Calculations on a Zn atom (bonded to 3 O; 3.78 Å from the defect) at interstitial H (charge +1; as a hydroxyl; nearest metals Zn at 2.4 Å, Zn at 2.6 Å, Zn at 2.6 Å, Zn at 3.0 Å and Ga at 3.0 Å) in non-crystalline Ga-Zn oxide of metal composition Ga:Zn = 1:5 with LAK on r²SCAN geometries (remark: such values missed their lab check; a learned potential made the glass) yield a quadrupole coupling C_Q of ⁶⁷Zn of 47.3 MHz. Calculations on the WC(40-41) twin GB (WC prototype) with r²SCAN (remark: not checked against measurements) yield a work of cleaving the perfect crystal on the boundary's planes of 8.01 J/m². Calculations on lone gold atom on a free-standing one-layer 1T-HfSe<sub>2</sub> membrane with two Se vacancies, one in each face and as near each other as possible with HSE06+rVV10 on r²SCAN+rVV10 geometries (remark: not checked against measurements; the empty opening is metastable; leaving the opening costs more) yield a barrier to pass through the sheet from where it lands of 0.84 eV. Calculations on interstitial C in beta-Ga2O3 [C2/m] (net spin 0 μB at charge +2 and 1 μB at charge +1) with HISS (remark: one charge is never the lowest (negative U); such values missed their lab check) yield a vertical photoionization energy (electron release from charge +1) of 2.56 eV. With r²SCAN, we obtain for an O atom (bonded to 2 In and 2 Zn; to 2 In and 1 Zn without the defect; 2.55 Å from the defect) at an O vacancy holding two H (charge 0; as two H on metals; the missing O was bonded to 1 Ga and 3 Zn; nearest metals Zn at 1.7 Å, Zn at 1.9 Å, Zn at 2.5 Å, Ga at 3.1 Å and In at 3.4 Å) in InGaZnO<sub>4</sub> in the amorphous state (remark: such values missed their lab check; a learned potential made the glass) a quadrupole coupling C_Q of ¹⁷O of -3.80 MHz and a field-gradient asymmetry η of 0.51. Calculations on Sn-doped anatase TiO<sub>2</sub> (6 Sn replacing Ti per 8 f.u.) (one quasi-random cell, stress-free, space group C2/m) with DD-PBE0 on r²SCAN+rVV10 geometries (remark: not checked against measurements) yield a computed band gap of 4.62 eV. Calculations on gaseous MoO2(NEtMe)⁻ (singlet, anion of: (ethylmethylamido)dioxomolybdenum) with ωB97X-D3(BJ) yield a Mo-O distance (center to ligand) of 1.721 Å, a Mo-N distance of 1.973 Å, a smallest N-Mo-O angle of 118 degrees, a largest N-Mo-O angle of 122 degrees and a O-Mo-O angle of 120 degrees. Calculations on Pd2Zn [Pnma] (r2SCAN structure, axes b < a < c) with LAK + Boltzmann transport with a constant mean free path (remark: the same calculation in r2SCAN missed its lab check) yield an apparent carrier density from the size of the mean Hall coefficient at 295 K of 2.87 ×10²² cm⁻³ and a Hall mobility at 295 K per nm of mean free path of 1.26 cm²/(V s). With LAK on r²SCAN geometries, we obtain for an O atom (bonded to 4 In; 3.15 Å from the defect) at an O vacancy holding one H (charge -1; as H on metal; the missing O was bonded to 4 In; nearest metals In at 1.8 Å, In at 2.0 Å, In at 2.6 Å, In at 2.8 Å and In at 3.4 Å) in non-crystalline In–Ga–Zn oxide with [In]:[Ga]:[Zn] = 4:1:1 (remark: such values missed their lab check; a learned potential made the glass; it may ionize in a larger cell; metals trap two of the electrons, and in HSE06 such forms are almost never as stable as charge +1) a quadrupole coupling C_Q of ¹⁷O of 2.25 MHz. Calculations on the aqueous equilibrium [VO(OH)3] + H4SiO4 ⇌ [VO(H3SiO4)(OH)2] + H2O (ligand, in any protonation state: silicate) with PBE0-D3(BJ)/SMD//B3LYP-D4 with no outer waters (remark: not checked against measurements, and ωB97M-V/SMD's mean absolute error on binding constants is 8.1 log units) yield a log10 of the equilibrium constant at 25 °C of 0.1. Calculations on an isolated 1.24 nm thick (111) slab of cubic copper [Fm-3m] (6 atomic layers, with 9 F atoms/nm² adsorbed in an ordered layer on the top face, 300 K, current along [10-1]) with PBEsol on rescaled r²SCAN geometries (remark: not checked against measurements) yield a ballistic conductance per width (Fermi level shifted by -0.2 eV) of 12.4 G₀/nm, a ballistic conductance per width (Fermi level shifted by -0.1 eV) of 13.2 G₀/nm, a ballistic conductance per width (Fermi level shifted by +0.1 eV) of 14.1 G₀/nm and a ballistic conductance per width (Fermi level shifted by +0.2 eV) of 14.4 G₀/nm. With HSE, we obtain for As on Sn's site in free-standing monolayer 1T-SnS2 (remark: not checked against measurements) a formation energy when neutral (from solid As and α-Sn) of 2.00 eV. Calculations on interstitial O near the a-SiO<sub>2</sub>/a-InGaZnO<sub>4</sub> interface (model 2) (1.1 Å into the amorphous InGaZnO4 from interface 2, bonded to 2 In + 1 Zn at charge +2, bonded to 2 In + 1 Zn at charge -2) with TASK (remark: one site in one model; the glass itself may hold the carrier; the defect moves or rebonds away from this site; not converged with the cell's size; the same calculation in HSE06 missed its lab check) yield a transition level above valence band of amorphous InGaZnO4 (0/-2) of 0.79 eV. Calculations on SiH<sub>3</sub>(NiPr<sub>2</sub>)(ads) on dehydrated amorphous SiO<sub>2</sub>, 1.4 free OH per 100 Å², strained Si exposed (coverage 0.69 per nm², intact) with r²SCAN+rVV10 (remark: one small patch, and a learned potential made the glass; the surface is metastable, as it has a lower form; at best metastable, as a reacted form is lower in r2SCAN+rVV10) yield a shortest bond from adsorbate N to surface Si of 1.98 Å, a largest change in Si-N bond length on adsorption of 0.130 Å, a largest change in C-N bond length on adsorption of 0.092 Å and a largest change in Si-H bond length on adsorption of -0.015 Å. With scalar-relativistic r²SCAN, we obtain for an isolated pair of neutral Ne and Ge atoms (lowest electronic state found) an energy of the next electron configuration found above the lowest (2.4 Å apart) of 0.56 eV and an energy of the next electron configuration found above the lowest (2.6 Å apart) of 0.35 eV. Calculations on an isolated pair of neutral Ta and Au atoms (lowest electronic state found, relative to the separate atoms) with scalar-relativistic r²SCAN (remark: not checked against measurements) yield an interaction energy (0.45 Å apart) of 7607.0 eV, an interaction energy (0.5 Å apart) of 5344.1 eV, an interaction energy (0.6 Å apart) of 2708.2 eV, an interaction energy (0.7 Å apart) of 1485.2 eV, an interaction energy (0.8 Å apart) of 850.6 eV and an interaction energy (0.9 Å apart) of 502.0 eV. Calculations on a Ge atom occupying an Al lattice site in sapphire (alumina) (charge +1, no free-carrier scattering, 1e20 defects/cm³) with HSE06 (partly with r²SCAN force constants) + T-matrix and Boltzmann transport (remark: the same calculation in r2SCAN missed its lab check on dopants that give free carriers; the defect's scattering is probably a little low) yield a mean phonon-defect scattering rate from the force-constant change alone (2 THz) of 0.014 ns⁻¹, a mean phonon-defect scattering rate from the force-constant change alone (3 THz) of 0.091 ns⁻¹, a mean phonon-defect scattering rate from the force-constant change alone (4 THz) of 0.38 ns⁻¹, a mean phonon-defect scattering rate from the force-constant change alone (6 THz) of 3.3 ns⁻¹, a mean phonon-defect scattering rate from the force-constant change alone (8 THz) of 14 ns⁻¹ and a mean phonon-defect scattering rate from the force-constant change alone (12 THz) of 49 ns⁻¹. Calculations on an In atom (bonded to 5 O; 3.28 Å from the defect) at an O vacancy holding one H (charge -1; as H on metal; the missing O was bonded to 3 In; nearest metals In at 2.1 Å, In at 2.4 Å, In at 2.5 Å, In at 3.2 Å and In at 3.6 Å) in In<sub>2</sub>O<sub>3</sub> in the amorphous state with r²SCAN (remark: such values missed their lab check, which had only other elements; a learned potential made the glass; it may ionize in a larger cell; metals trap two of the electrons, and in HSE06 such forms are almost never as stable as charge +1; includes a lasting rearrangement of the glass) yield a quadrupole coupling C_Q of ¹¹⁵In of -135 MHz and a field-gradient asymmetry η of 0.82. With r²SCAN with semicore states, we obtain for an O atom (bonded to 1 In, 2 Ga and 1 Zn at 2.00 to 2.10 Å) in non-crystalline In–Ga–Zn oxide with [In]:[Ga]:[Zn] = 1:2:1 (defect-free, quenched sample 1) (remark: such values missed their lab check; a learned potential made the glass; the sign means little, as η is near 1) a quadrupole coupling C_Q of ¹⁷O of 2.47 MHz. With RPBE//rev-vdW-DF2, we obtain for F atom transfer from adsorbed SiClF<sub>2</sub> to the Si-terminated CoSi<sub>2</sub>(111) surface, leaving SiClF* an activation barrier from the adsorbed reactant of 0.60 eV. With rev-vdW-DF2//r²SCAN+rVV10, we obtain for the reaction AsH3(g) → AsH2* + H* (dissociative adsorption) at the two atoms of one dimer (bare Ge and bare Ge) on bare Si<sub>0.75</sub>Ge<sub>0.25</sub>(001)-2×1 surface, epitaxially strained to silicon (−1.0%) (2.36 nm² cell) (remark: r2SCAN+rVV10 missed its lab check on barriers; one random arrangement of the alloy) a transition-state energy (relative to the separated reactants) of 0.07 eV and a reverse barrier of 1.54 eV. With r²SCAN, we obtain for polar orthorhombic (Pca21) Hf0.5Zr0.5O2 with Ge on 6.25% of the cation sites ((001) film at +1% biaxial strain, one quasi-random Hf15Zr15Ge2O64 cell, single domain, axis 1 the long one and 3 along the polarization as counted from fluorite) (remark: not checked against measurements) an elastic constant C44 of 80 GPa, an elastic constant C55 of 36 GPa and an elastic constant C66 of 85 GPa. Calculations on near-interface oxygen vacancy in a-Al<sub>2</sub>O<sub>3</sub>/a-In<sub>3</sub>GaZn<sub>2</sub>O<sub>8</sub> (2.3 Å into the amorphous In3GaZn2O8 from interface 1, at a site bonded to 2 Ga + 1 Zn) with TASK (remark: one site in one model; a metastable level in HSE06; the glass itself may hold the carrier; not converged with the cell's size; the same calculation in HSE06 missed its lab check) yield a transition level above valence band of amorphous In3GaZn2O8 (+1/0) of 1.31 eV. With RPBE//r²SCAN+rVV10, we obtain for the ligand transfer O* + TiF4 → O-TiF3* + F*, which hands F to a top Zn atom (originally bonded to 3 O) on pristine wurtzite ZnO(10-10) (1.34 nm² cell) (remark: not checked against measurements) an adsorption energy before reaction (negative if bound) of -0.74 eV. With ωB97M-V//PBE0-D3(BJ), we obtain for the gas-phase reaction AlMe2 → AlMe + Me (remark: not checked against measurements) a bond dissociation enthalpy at 298 K of 176.3 kJ/mol, a Gibbs energy of reaction at 298 K and 1 bar of 140 kJ/mol, a Gibbs energy of reaction at 500 K and 1 bar of 113 kJ/mol and a Gibbs energy of reaction at 700 K and 1 bar of 86 kJ/mol. With ωB97M-V//PBE0-D3(BJ), we obtain for the gas-phase reaction Ni(Me-amd)2 + H2O → Ni(OH)(Me-amd) + HMe-amd (Me-amd: N,N'-dimethylacetamidinato) (remark: not checked against measurements; the saddle lies below the separated products; spin-contaminated; the products need a change of spin; the barrier from the reactants' complex may be much higher) an activation enthalpy at 298 K (one step, from separated reactants) of 24.0 kJ/mol, a Gibbs energy of activation at 298 K and 1 bar (one step, from separated reactants) of 67 kJ/mol, a Gibbs energy of activation at 500 K and 1 bar (one step, from separated reactants) of 96 kJ/mol and a Gibbs energy of activation at 700 K and 1 bar (one step, from separated reactants) of 124 kJ/mol. With GGA-PBEsol, we obtain for a (110) superlattice of rock-salt MgO and BeO (3 and 1 cation planes in turn, stress-free, space group Pm, pseudocubic axes a ≤ b) (remark: the same calculation in r2SCAN+rVV10 missed its lab check) a soft-mode frequency along a of 383 cm-1, a soft-mode frequency along b of 383 cm-1, a soft-mode frequency along c of 293 cm-1, a soft-mode share of the ionic permittivity along a of 0.11, a soft-mode share of the ionic permittivity along b of 0.11 and a soft-mode share of the ionic permittivity along c of 0.15. With a collision-limit estimate on r²SCAN-D4//PBE0-D3(BJ), we obtain for the gas-phase reaction GaF3(C2H4) → GaF3 + C2H4 (remark: not checked against measurements) a log10 of an upper bound on the high-pressure rate constant in s⁻¹ (200 °C) of 8.4, a log10 of an upper bound on the high-pressure rate constant in s⁻¹ (300 °C) of 9.8 and a log10 of an upper bound on the high-pressure rate constant in s⁻¹ (400 °C) of 10.8. Calculations on the reaction SbI<sub>2</sub>(g) + e⁻ → SbI⁺(g) + I⁻(g) + e⁻ with r²SCAN-D4//ωB97X-D3(BJ) (remark: not checked against measurements) yield a thermochemical threshold energy at 0 K of 7.13 eV. Calculations on the reaction Si-H* + HfCpCl3 → Si-Cl* + HfH(C5H5)Cl2 (HfCpCl3 = trichloro(cyclopentadienyl)hafnium) on Si(100)-(2×1), with one H on each dimer atom (1.18 nm² cell, gas at 10 Pa) with transition-state theory on optB88-vdW//r²SCAN+rVV10 (remark: not checked against measurements) yield a log10 of the rate constant of desorption of the gaseous product in s⁻¹ (250 °C) of 12.5. With ωB97M-V//ωB97X-D3(BJ), we obtain for the gas-phase dissociation FeI2(CO)4⁻ → FeI(CO)4⁻ + I (remark: not checked against measurements; far from the other functionals; the double hybrid and the other functionals disagree) a dissociation energy at 0 K of 1.70 eV. With r²SCAN+rVV10 on r²SCAN geometries, we obtain for an additional copper atom in the amorphous Zr<sub>2</sub>Al<sub>2</sub>O<sub>7</sub> matrix (Fermi level at mid-gap) (remark: not checked against measurements; a learned potential made the glass) a most stable charge state of 1 e.